DFT results

Q: What does HISS give for a (101)-oriented surface of Hf2Cu2Ga in P4/mbm (film 13.2 angstroms in thickness) (remark: doubtful: it includes the strain energy of another functional's geometry)?
A: The specific surface energy is 2.14 J/m².